DFT results

Within optB86b-vdW, the (0 0 1) facet of RhAsP (P2₁/c) (8.2 Å thick film) (remark: doubtful: it includes the strain energy of another functional's geometry) is found to have a γ_surf of 1.46 J m-2. The (1 0 0) facet of Ag₂AuVS₄ (silver gold vanadium sulfide) (I-42m) (11.1 Å thick film) was studied in HSEsol+SOC (remark: doubtful: this k-mesh is coarse for a metal), where its electron affinity χ equals 5.34 eV. Within BLYP, Au₃Zn₂Cu₆ intermetallic (C2/m) is found to have a density of electronic states g(E) within roughly 0.4 eV on either side of the Fermi level of 0.263 states/eV per atom. A thin film exposing the (100) face of Zr₂PdNi₂ intermetallic (approximately 10 Å thick, indexed in the ordered unit cell, with Au on the outermost Ni sites) was studied in DFT-PBEsol, where its work function Φ equals 3.87 eV. Within DFT-PBEsol, a neutral vacant Ga site (Va_{Ga}) in MgCo₆GaC₂ (magnesium cobalt gallium carbide) (Fm-3m) (40-atom supercell, referenced to the pure elements) is found to have a defect formation enthalpy ΔHf of 3.19 eV. Within SOGGA, a thin film exposing the (110) face of Hf₅RuRh₄ intermetallic (approx. thickness 9 Å, Cu instead of the outermost Rh) is found to have a density of electronic states g(E) within roughly 0.2 eV on either side of the Fermi level of 1.026 states/eV per atom. Within DFT-HSE06, the (10-10) facet of AuRhO₂ (gold rhodium oxide) (P6₃/mmc) (8.0 Å thick film) is found to have an avg. NN distance rNN of 2.007 angstrom, a z_max − z_min of the slab's atomic positions of 6.963 angstrom and a minimum interatomic distance of 1.963 angstrom. Within PET-OMat-S (machine-learned potential), a substitutional Cr impurity at the Nb site (Cr_{Nb}) in Ta₂NbSb (tantalum niobium antimonide) (P4₂/mmc) (1-in-8 replacement) is found to have a ΔE_sub of 0.96 eV. Within DFT-PBEsol, a substitutional Sb impurity at the Si site (Sb_{Si}) in high-pressure clinoenstatite (magnesium metasilicate) (12.5% Sb-doped) is found to have a cell spin magnetic moment of 1 μ_B and a largest atomic spin magnetic moment of 0.202 μ_B. Within DFT (LDA), Rb2ReBr6 (Fm-3m) (remark: not the ground state) is found to have a total magnetic moment per atom of 0.33 μB/atom. Within DFT-HSE06, the (110) surface of Sc4FeAl3 (P4/mmm) (6.8 Å film) is found to have a density of electronic states g(E) within roughly 0.2 eV on either side of the Fermi level of 0.566 states/eV per atom. Within DFT-r2SCAN, a neutral Pt vacancy (site 2 of 3) in La2Pt4GeSi3 (P-4m2) (30-atom cell) is found to have a density of electronic states g(E) within roughly 0.4 eV on either side of the Fermi level of 0.443 states/eV per atom. Within DFT-PBEsol, a substitutional Li impurity at the Si site (Li_{Si}) in Heusler Co₂FeSi (1-in-8 replacement) is found to have a density of electronic states g(E) within roughly 0.4 eV on either side of the Fermi level of 0.853 states/eV per atom, an electron spin polarization in an energy window around EF of -54.41 %, a cell spin magnetic moment of 42.15 μ_B and a largest atomic spin magnetic moment of 2.760 μ_B. Within DFT-PBEsol, a neutral Al vacancy (4-fold site) in Mg2Al3GaO8 (Cm) (56-atom cell) is found to have a cell spin magnetic moment of 3 μ_B and a largest atomic spin magnetic moment of 0.405 μ_B. The (1 0 0) facet of Cd₂SnGeAs₄ (I-42m) (11.8 Å thick film) was studied in r2SCAN+D3(BJ)-ATM (remark: doubtful: it includes the strain energy of another functional's geometry), where its γ_surf equals 0.77 J m-2. A thin film exposing the (100) face of PdAu₄Ag₃ intermetallic (t_film ≈ 10 Å, surface ∥ parent {110}_tet, Li replacing the outermost Ag) was studied in DFT-r2SCAN, where its density of electronic states g(E) within roughly 0.2 eV on either side of the Fermi level equals 0.254 states/eV per atom. Within DFT-r2SCAN, Cr (Im-3m) is found to have a density of electronic states g(E) within roughly 0.2 eV on either side of the Fermi level of 0.605 states/eV per atom and an average Fermi velocity of 5.631 10⁵ m/s. Within DFT-r2SCAN, a thin film exposing the (100) face of Ba₂SrS₃ (barium strontium sulfide) (~11 Å thick ({110} of the parent cubic lattice), outermost Ba replaced by Ra) is found to have an electron affinity χ of 1.55 eV. A neutral vacant S site (Va_{S}) (next to 3 Cr and 1 Zn) in MnZnCr₄S₈ (manganese zinc chromium sulfide) (F-43m) (28-atom supercell) was studied in PBEsol+U (remark: doubtful: the moment doesn't fit the electron count, so bands are partly filled on this k-mesh), where its cell spin magnetic moment equals 15.08 μ_B and its largest atomic spin magnetic moment equals 4.456 μ_B. Cs₂CuAuCl₆ (cesium copper gold chloride) (I4/mmm) was studied in MACE-MPA-0 (machine-learned potential), where its min. optical phonon freq. at Γ (imag. as negative) equals 25.89 cm⁻¹. Within PET-MAD-S 1.6 (machine-learned potential), AlGa₄NP₄ (Cm) is found to have a bulk modulus of 91 GPa. Within PET-OMat-S (machine-learned potential), Ir4Co (R-3m) is found to have a mean atomic volume of 13.9 Å³ per atom. Sr₂Au₂Sb (strontium gold antimonide) (P4/mbm) was studied in PET-MAD-S 1.6 (machine-learned potential), where its E_form equals -0.85 eV per atom. A substitutional Ge impurity at the P site (Ge_{P}) (site 4 of 4) in In₂GaBP₄ (Pm) (1-in-16 replacement) was studied in DFT-r2SCAN, where its lattice parameter a equals 6.710 angstrom, its lattice constant b equals 3.847 angstrom, its c lattice constant equals 6.833 angstrom, its average of the 4 shortest interatomic distances from the doping site equals 2.469 angstrom and its lattice volume change on a per-atom basis equals 0.285 %. Within optB88-vdW, Bi substituting for Sb in K2Pb2AsSb (P3m1) (1 in 4) is found to have a ΔE_sub of 0.23 eV. The (0 0 1) facet of GaAl₂PAs₂ (Immm) (17.0 Å thick film) was studied in DFT-HSE06 (remark: doubtful: it includes the strain energy of another functional's geometry), where its γ_surf equals 0.65 J m-2. A neutral V-on-Si antisite in Sr3VSi2O8 (P-3m1) (42-atom cell) was studied in DFT-r2SCAN, where its cell spin magnetic moment equals 10 μ_B and its largest atomic spin magnetic moment equals 2.198 μ_B. A neutral vacant S site (Va_{S}) (site 1 of 4) in TiPtS₄ (titanium platinum sulfide) (P-3m1) (36-atom supercell) was studied in GFN1-xTB (tight binding), where its theoretical widest gap in the density of states around EF equals 0.484 eV and its theoretical ε(lowest unoccupied) − ε(highest occupied) equals 0.000 eV. A (110) film of YInBi2 (about 9 Å thick, with Lu for the outermost Y) was studied in DFT-HSE06, where its work function Φ equals 3.90 eV. Within r2SCAN+rVV10, a substitutional Ga impurity at the Co site (Ga_{Co}) in CdCo₂F₆ (cadmium cobalt fluoride) (P-31m) (1-in-6 replacement) is found to have a cell spin magnetic moment of 14.07 μ_B and a largest atomic spin magnetic moment of 2.615 μ_B. Within DFT-PBEsol, a neutral Ti antisite on the Ca site (Ti_{Ca}) in Ca₂TiO₄ (calcium titanium oxide) (Fddd) (28-atom supercell) is found to have a cell spin magnetic moment of 1.926 μ_B and a largest atomic spin magnetic moment of 1.002 μ_B. The (1 1 0) facet of cesium calcium bromide (CsCaBr₃) (Cmcm) (12.4 Å thick film) was studied in r2SCAN+D3(BJ), where its VBM depth below vacuum equals 6.60 eV.